With r2SCAN meta-GGA, we obtain for Sr₂Ba₂SSe₃ (Pmmm) a mean electronic dielectric constant ε∞ of 4.636 and an isotropically averaged refractive index n(λ → ∞) of 2.153. With OFR2, we obtain for Sn3Ge2C (I-4m2) (-1% uniaxial strain along [001]) an electronic density of states near the Fermi level (within about 0.2 eV) of 0.132 states/eV per atom. With r2SCAN meta-GGA, we obtain for InZn₃ScO₆ (R3m) (pressure: 2 GPa) a low-frequency dielectric constant of 11.5. Calculations on Zn₃CaO₄ (R-3m) with MACE-MPA-0+D3(BJ) (machine-learned potential) yield a lowest q = 0 optical phonon frequency ν_opt (minus sign if imaginary) of 88.41 1/cm. Calculations on Heusler SnNi₂Nb with PET-OMat-S (machine-learned potential) yield a lowest q = 0 optical phonon frequency ν_opt (minus sign if imaginary) of 119.9 1/cm. With r2SCAN meta-GGA, we obtain for AlGa₃Sb₃As (Pm) a ΔEf of -0.28 eV/atom. Calculations on orthorhombic HgO ((001)-plane biaxial strain: +2%, cell clamped out of plane) with HSE06+D3 (remark: doubtful: two programs disagree under rVV10) yield a ΔE vs. the undeformed cell of 3.301 meV per atom. With PET-MAD-S 1.6 (machine-learned potential), we obtain for B2 AlPd (Pm-3m) (biaxially strained by +2.4% in the (001) plane) a lowest q = 0 optical phonon frequency ν_opt (minus sign if imaginary) of 224.2 1/cm. Calculations on AlLu₃O (Pm-3m) with r2SCAN meta-GGA yield a lattice parameter a of 4.575 Å, a ρ_calc of 9.850 g/cm^3, a ⟨dNN⟩ of 2.477 Å and a mean bond length at the Lu site for 2-fold coordination of 2.287 Å. Calculations on W5Al (P4/mmm) (on the lattice of Cr5Al) with LAK yield a calculated VBM–CBM gap of 0.00 eV. Calculations on BaLuO6Br (P312) with MACE-MPA-0 (machine-learned potential) yield a bulk elastic modulus of 68 GPa. With HSE06 hybrid DFT, we obtain for Ni3PdIn4 (Im-3m) a V/N of 15.8 Å3/atom. Calculations on Ga₄InSb₂P₃ (Cm) with r2SCAN meta-GGA yield a ΔEf of -0.33 eV/atom. With MACE-MPA-0+D3(BJ) (machine-learned potential), we obtain for BiAgBaS₃ (P2₁/m) a V/N of 25.9 Å3/atom. Calculations on RhRb₃H₆ (Fm-3m) with DFT (PBEsol) yield a Poisson's ratio νH in the Hill approximation of 0.249, a vL (polycrystal) of 3.442 km/s, a polycrystalline transverse sound velocity of 1.989 km/s and a Debye temperature from elastic constants of 260.9 K. With BEEF-vdW, we obtain for AgCuSc (I4mm) a V/N of 17.5 Å3/atom.